Calculated properties

TaW6Mo (R-3m); r²SCAN; a-axis length: 4.506 Å; unit cell dimension c: 22.04 Å
KBiO3 (R-3); MACE-MPA-0 (machine-learned potential); Voigt–Reuss–Hill shear modulus: 20.75 GPa; isotropic Young's modulus in the Voigt–Reuss–Hill (VRH) scheme: 54.02 GPa; elastic stiffness coefficient c$_{11}$: 95.30 GPa; elastic stiffness coefficient c$_{12}$: 47.23 GPa; elastic stiffness coefficient c$_{13}$: 16.73 GPa; elastic stiffness coefficient c$_{33}$: 70.58 GPa